Calculations on neutral antisite Ag on the Cu sublattice in Pd3AgCu2 in P4/mmm, No. 123 (cell size N_atoms = 24) with MS-B86bl yield a N(E) within ~0.4 eV of EF of 1.048 states/eV per atom. Calculations on Hf2ZrNbS8 in P-3m1, No. 164 with r2SCAN+SOC yield a N(E) within ~0.4 eV of EF of 0.217 states/eV per atom. Calculations on the (110) surface plane of Mg3VRh4 in P4/mmm, No. 123 (t_film = 6.5 Å) with PBEsol yield a work function of 4.51 eV. With SevenNet-l3i5 (machine-learned potential), we obtain for GaSn2Bi in I-42d, No. 122 a G_VRH of 6.30 GPa, a Young's modulus (Voigt–Reuss–Hill average) of 17.58 GPa, an elastic constant C11 of 36.01 GPa, an elastic constant C12 of 23.53 GPa, an elastic constant C13 of 24.82 GPa and an elastic constant C33 of 36.05 GPa. With HSE06, we obtain for V substituting for Nb (site 1 of 4) in Nb6WIr in Amm2 (1 in 24) a substitutional energy of 0.15 eV. With HSE06, we obtain for the (11-20) surface plane of Ta2NbWC2 in P3m1, No. 156 (t_film = 7.7 Å) a calculated VBM–CBM gap of 0.00 eV. With r2SCAN, we obtain for the (11-20) surface plane of LiNbO3-type LiReO3 (t_film = 5.1 Å) a calculated VBM–CBM gap of 0.00 eV. With PBEsol, we obtain for a neutral B interstitial in Ta3Ru4Cu in Pmmm, No. 47 (32-atom supercell, elemental reference states) a formation energy E_f of 0.42 eV.